The (110) surface of Ru2NiAl2 (space group I4mm) (8.3 Å film) was studied in MVS, where its workfunction equals 4.89 eV.

Ge₅SiC₂ (space group #6) was studied in DFT-r2SCAN, where its cell length a equals 5.988 Å, its b equals 3.591 Å, its lattice parameter c equals 6.373 Å, its crystal density equals 5.032 g/cc, its ⟨dNN⟩ equals 2.007 Å and its β angle of the conventional unit cell equals 90.57 deg.

Within DFT-HSE06, a Co_Zn center in chalcopyrite ZnGeP₂ (on 1 of 8 sublattice sites) is found to have an energy of substitution of 0.05 eV.

Within DFT-r2SCAN, the (110) face of Co₂Fe₃Mn₂ (space group #12) (7.6 Å thick) is found to have a ⟨dNN⟩ of 2.385 Å, a slab thickness between the outermost nuclei of 6.883 Å and a minimum distance between any two atoms of 2.271 Å.

Within DFT (LDA), Ga₂Ag₂S₃Te (space group #5) is found to have a computed largest Eg near the Fermi energy of 0.676 eV and a computed gap between the highest occupied and lowest unoccupied levels of 0.676 eV.

A neutral O vacancy in HCoO2 (space group R-3m) (64-atom cell) was studied in DFT (LDA), where its computed largest Eg near the Fermi energy equals 0.729 eV and its computed gap between the highest occupied and lowest unoccupied levels equals 0.729 eV.

Within DFT-HSE06, CaO₂ (space group #33) is found to have a mean atomic volume of 12.6 Å³ per atom.

Within HSEsol, ZnRbI₃ (space group #12) is found to have a computed VBM–CBM gap of 4.09 eV.

A Zn_Cu center in Cu₄AgTi (space group #216) (on 1 of 16 sublattice sites) was studied in r²SCAN+SOC (remark: doubtful: it includes the strain energy of another functional's geometry), where its energy of substitution equals -0.32 eV.

Within DFT-HSE06, the (010) face of Ag₂SiTe₃ (space group #36) (11.4 Å thick) is found to have a ⟨dNN⟩ of 2.568 Å, a slab thickness between the outermost nuclei of 9.651 Å and a minimum distance between any two atoms of 2.393 Å.

A Mn_Fe center in AlFe₂Si (space group #123) (on 1 of 16 sublattice sites) was studied in DFT-r2SCAN (remark: doubtful), where its energy of substitution equals -0.51 eV.

Within DFT (LDA), the (110) face of NiK₂F₆ (space group #225) (11.4 Å thick) is found to have an EA of 6.79 eV.

Within DFT-PBEsol, Ag substituting for Fe (next to 8 Fe) in Fe3Al (space group Fm-3m) (1 in 24) (remark: doubtful) is found to have a net spin magnetic moment per cell of 44.3 μ_B.

A Ge_Si⁰ center (next to 4 Ge) in Ge₃Si₂ (space group #15) (50-atom supercell, Ge-rich conditions) was studied in r²SCAN+SOC (remark: doubtful: it includes the strain energy of another functional's geometry), where its energy of formation equals 0.01 eV.

Within CAM-B3LYP, GaIn₃As₂P₂ (space group #25) is found to have a computed VBM–CBM gap of 3.41 eV.

Within rVV10, MnGeTe₃ (space group #148) is found to have a C13 of 18.69 GPa, a C33 of 33.09 GPa, a C44 of 7.88 GPa, a largest on-site spin moment of 3.590 μ_B and a ν (Hill average) of 0.309.

Within r²SCAN+SOC, the (101̄0) face of MoTaSi (space group #189) (17.9 Å thick) is found to have a workfunction of 4.48 eV.

Within r²SCAN+D3(BJ)-ATM, a two-dimensional crystal of Sn₂CdI₆ (space group #12) (1-layer) is found to have an EA of 3.66 eV.

A V_Rh⁰ center (5-fold site) in Rh₅Ge₇ (space group #107) (36-atom host supercell) was studied in DFT-r2SCAN (remark: doubtful: the average over energy may be far from the value at the Fermi level itself, and can even change the other way), where its mean density of states in a window of roughly ±0.4 eV centred on EF equals 0.420 states/eV per atom.

Within DD-RSH-CAM, a V_Si⁰ center (site 2 of 5) in GeSi₅ (space group #187) (48-atom host supercell) is found to have a computed largest Eg near the Fermi energy of 0.348 eV and a computed gap between the highest occupied and lowest unoccupied levels of 0.348 eV.

Within PET-MAD-S 1.6+D3(BJ) (machine-learned potential), a S_Te⁰ center (next to 1 Hg and 3 Zn) in Zn₄HgS₂Te₃ (space group #8) (30-atom supercell, referenced to the pure elements) is found to have an energy of formation of -0.67 eV.

VScLaAsO₈ (space group #119) was studied in HSE06+BSE (remark: doubtful), where its binding energy of the lowest Q = 0 exciton equals 1.359 eV and its lowest bright exciton energy equals 4.030 eV.

The (001) face of Cu₄Ni₃Hf₂ (space group #12) (12.0 Å thick) was studied in DFT-r2SCAN, where its ⟨dNN⟩ equals 2.486 Å, its slab thickness between the outermost nuclei equals 10.19 Å and its minimum distance between any two atoms equals 2.355 Å.

The (10-10) surface of LaRh2 (space group P63/mmc) (13.9 Å film) was studied in DFT-HSE06 (remark: doubtful: it includes the strain energy of another functional's geometry), where its γ_surf equals 1.44 J/m².

Mo₂NbTiN₄ (space group #187) was studied in r²SCAN+SOC, where its E_form equals -0.98 eV per atom.

Within v2-sregTM, WTi₂ (space group #139) is found to have a mean density of states in a window of roughly ±0.2 eV centred on EF of 1.678 states/eV per atom and a Fermi-surface average of vF of 2.624 10⁵ m/s.

Within r²SCAN+rVV10, a Co_Ti⁰ center (site 2 of 3) in Co₇Nb₃Ti₃ (space group #160) (52-atom host supercell) (remark: doubtful) is found to have a mean density of states in a window of roughly ±0.4 eV centred on EF of 1.015 states/eV per atom, an electron spin polarization in an energy window around EF of -19.57 %, a net spin magnetic moment per cell of 31.75 μ_B and a largest on-site spin moment of 1.807 μ_B.

Within DFT-PBEsol, Si substituting for Al (site 1 of 2) in Ga2AlP3 (space group Pm) (1 in 4) is found to have an energy of substitution of 1.57 eV.

Within DFT-HSE06, Nb substituting for Ga in delafossite CuGaO2 (space group R-3m) (14.3% Nb) (remark: doubtful: differences from other cells or methods may come from unequal k-meshes, smearings or other settings) is found to have a largest on-site spin moment of 1.142 μ_B.

Within MACE-MPA-0 (machine-learned potential), Sn substituting for In (site 2 of 4) in In4N3P (space group P3m1) (1 in 16) is found to have an energy of substitution of 0.48 eV.

Within DFT-PBEsol, Al₃Ru₄Mo (space group #139) is found to have a C33 of 407.4 GPa, a C44 of 110.6 GPa, a ν (Hill average) of 0.291, an isotropic aggregate VP of 6.727 km/s, an isotropic aggregate VS of 3.652 km/s and a Debye temperature from elastic constants of 509.4 K.

Within DFT-HSE06, the (110) face of Ni₄Pd₄Pt (space group #139) (11.3 Å thick) (remark: doubtful: the cells may be in different spin or electronic states, so their differences needn't come from the stated change) is found to have a mean density of states in a window of roughly ±0.2 eV centred on EF of 0.285 states/eV per atom, an electron spin polarization in an energy window around EF of -31.86 % and a largest on-site spin moment of 1.455 μ_B.